Formula  Symmetry  measured  Theory  Modulus of elasticity in shear [GPa]  Young's modulus (Y) [GPa]
MnPtZn₂  Pmmn  -  r2SCAN  56  147
2H-GaP  -  GaP (F-43m): shear modulus = 56 GPa (polycrystal, 298 K), Young's modulus = 142 GPa  r2SCAN  57  141